DFT results

At the DFT (PBE) level, a (11-20) slab of rhombohedral GeTe (slab thickness = 12.5 Å) shows an electron affinity of 3.93 eV. As measured, GeTe (R3m) has an electron affinity of 4.2 eV (2e+20 carriers per cm³, from Al-Al2O3-GeTe junction, tunnelling).

At the HSE06@PBE level, a (0001) slab of alpha-Ga2O3 (slab thickness = 6.7 Å) shows an electron affinity of 3.63 eV. When Ga2O3 (C2/m) is measured, the electron affinity is 4 eV (approximate).

According to r2SCAN+rVV10, a (110)-oriented slab of PbSe (about 13 Å thick, with germanium in place of the outermost lead) has an electron affinity of 4.83 eV.

At the HSE06 hybrid DFT level, a freestanding sheet of ThTe2I2 in C2/m (number of layers: 1) shows an electron affinity of 3.74 eV.

According to DFT (PBE), a (010) slab of ordered Si0.5Ge0.5 in Imm2 (5.9 Å thick hydrogen-passivated film) has an electron affinity of 3.19 eV.

At the HSE06@PBE level, a freestanding sheet of ordered MoS1.5Se0.5 in P2_1/m (2 monolayers) shows an electron affinity of 3.57 eV.

According to DFT (PBEsol), a (010) slab of alpha-PbF2 in Pnma (slab thickness = 9.6 Å) has an electron affinity of 1.96 eV.

According to DFT (PBE), a freestanding sheet of Pt3SeS5 (remark: doubtful) has an electron affinity of 4.68 eV.

According to HSE06 hybrid DFT, a sheet of Bi2Sb2TeSe5 has an electron affinity of 4.98 eV.

According to LAK, a freestanding sheet of ordered W0.5Mo0.5TeSe has an electron affinity of 3.46 eV.

At the HSE06 hybrid DFT level, a (100)-oriented slab of ordered GaAs0.4Sb0.6 (around 8 Å thick, {110} surface in the parent cubic setting) shows an electron affinity of 3.73 eV.

According to WC, a (10-10) slab of ordered ScIn0.5Ga0.5O3 in P-3m1 (slab thickness = 11.7 Å) has an electron affinity of 3.39 eV.

At the r2SCAN meta-GGA level, a (001) slab of baddeleyite-type HfO2 (slab thickness = 5.2 Å) (remark: doubtful: the cells may differ in a second way, such as a distortion that only some of them made, so their differences needn't come from the stated change) shows an electron affinity of 2.65 eV. Experimentally, HfO2 (phase not stated) has an electron affinity of 2.7 eV.

According to PBEsol+D3, a freestanding sheet of Sb2Te3 in R-3m (2 monolayers) has an electron affinity of 4.14 eV.

At the HSE06@PBE level, a (111) slab of Mg3P2 in Pn-3m (slab thickness = 3.5 Å) shows an electron affinity of 2.69 eV.

According to revPBE, a (11-20) slab of ordered InP0.5As0.5 in P3m1 (slab thickness = 6.3 Å) has an electron affinity of 3.97 eV.

According to DFT (PBE), a (11-20) slab of PbSnSeTe in R3m (slab thickness = 8.8 Å) has an electron affinity of 3.81 eV.

According to DFT (PBE), a (11-20) slab of ordered Sn0.5Ge0.5S0.5Te0.5 in R3m (slab thickness = 4.1 Å) has an electron affinity of 3.75 eV.

According to DFT (PBE), a (110) slab of ordered Ge0.5Si0.5O2 in I4_1md (slab thickness = 8.7 Å) has an electron affinity of 5.60 eV.

At the DFT-LDA level, a freestanding sheet of NiV2O6 in C2/m (number of layers: 1) shows an electron affinity of 5.94 eV.

At the DFT (PBE) level, a (11-20) slab of GaAlNAs in P3m1 (slab thickness = 5.4 Å) shows an electron affinity of 4.64 eV.

According to DFT (PBE), the (010) surface of SnSiO4 in Cmmm (6.5 Å film) has an electron affinity of 5.93 eV.

According to PBE0@PBE, a (11-20) slab of ordered Mg0.5Zn0.5O in R3m (slab thickness = 9.7 Å) has an electron affinity of 3.02 eV.

According to DFT-LDA, a sheet of CNH6F in R3m (1 layer) (remark: doubtful) has an electron affinity of 3.13 eV.

At the r2SCAN+rVV10 level, a sheet of β-MgCl2 in P-3m1 (4 layers) shows an electron affinity of 1.93 eV.

At the r2SCAN meta-GGA level, neutral Bi on the Sb site (site 1 of 3) in a sheet of BiSb3Se6 (simulation box of 20 atoms) shows an electron affinity of 4.76 eV.

At the DFT (PBE) level, the (11-20) surface of CdZnO2 in P3m1 (5.2 Å film) shows an electron affinity of 4.69 eV.

According to PBE+D3(BJ), a freestanding sheet of Sb6STe8 in C2/m (number of layers: 1) has an electron affinity of 4.26 eV.

At the PBE+D3(BJ) level, a freestanding sheet of ordered W0.5Mo0.5Se1.5Te0.5 in Pmc2_1 (2 monolayers) (remark: doubtful) shows an electron affinity of 4.27 eV.

According to PBE+D3, a (010) slab of Zn2NCl in Pna2_1 (slab thickness = 10.9 Å) has an electron affinity of 4.05 eV.

According to RPBE, a freestanding sheet of ordered W0.5Mo0.5O3 in Pmc2_1 (2 monolayers) (remark: doubtful) has an electron affinity of 7.90 eV.

According to PW91, a (11-20) slab of ordered Sr0.5Ca0.5S0.5Te0.5 in R3m (slab thickness = 4.4 Å) has an electron affinity of 1.64 eV.